DFT results

r²SCAN+D3(BJ) gives C6H7NSe3 (P21/m) (remark: doubtful) a hole effective mass m_h* harmonically averaged over directions of 1.175 m_e.
r²SCAN+rVV10 gives Hg2Mg2SSe3 (R3m) a hole effective mass m_h* harmonically averaged over directions of 0.183 m_e.
PBEsol predicts that Rb2S4SeTe (P1) (ε_[001] = +2.4%, uniaxial) (remark: doubtful) has a hole effective mass m_h* harmonically averaged over directions of 1.068 m_e.
PBEsol gives Pb5HgS6 (C2/m) (-1.6% biaxial strain in the (001) plane) (remark: doubtful) a hole effective mass m_h* harmonically averaged over directions of 0.195 m_e.
r2SCAN predicts that K2O (Pnma) has a hole effective mass m_h* harmonically averaged over directions of 3.240 m_e and a median of the optical transition energies of 7.461 eV.
r²SCAN+D3(BJ) predicts that C4H8N3O4As (P1) (on the lattice of C4H8N3O4P) (remark: doubtful: two programs disagree under rVV10) has a hole effective mass m_h* harmonically averaged over directions of 4.684 m_e.
r2SCAN predicts that Pt3Si3Ti2Zr (P3m1) (biaxially strained by -1% in the (0001) plane) has a hole effective mass m_h* harmonically averaged over directions of 0.632 m_e, a strain energy of 3.696 meV/atom and a ⟨σ_∥⟩ (tension positive) of -3.270 GPa.
rVV10 predicts that C7H10O5 (P21) (pressure: 1.5 GPa) (remark: doubtful) has a hole effective mass m_h* harmonically averaged over directions of 6.641 m_e.
TM predicts that K3Ca2F7 (I4/mmm) (remark: doubtful) has a hole effective mass m_h* harmonically averaged over directions of 5.896 m_e.
GLLB-SC gives GeSeSn2Te2 (P3m1) a hole effective mass m_h* harmonically averaged over directions of 0.257 m_e.
r²SCAN+rVV10 gives Mo2Se3Te5W2 (P3m1) (biaxially strained by -1.5% in the (0001) plane) (remark: doubtful) a hole effective mass m_h* harmonically averaged over directions of 0.750 m_e.
r2SCAN gives Be2HgS4Zn (Cm) a hole effective mass m_h* harmonically averaged over directions of 0.541 m_e.
vdW-DF-cx gives Cu2InLiSe4Ti (P-42m) (remark: doubtful) a hole effective mass m_h* harmonically averaged over directions of 0.825 m_e.
r2SCAN predicts that FH4Na5 (R-3m) (biaxially strained by +1% in the (0001) plane) has a hole effective mass m_h* harmonically averaged over directions of 2.375 m_e, a strain energy of 0.618 meV/atom and a ⟨σ_∥⟩ (tension positive) of 0.705 GPa.
rVV10 predicts that C4H12F4O2Te2Pb2 (P-1) (pressure: 4.5 GPa) has a hole effective mass m_h* harmonically averaged over directions of 1.692 m_e.
TASK predicts that O6ScY3 (R-3) has a hole effective mass m_h* harmonically averaged over directions of 1.719 m_e.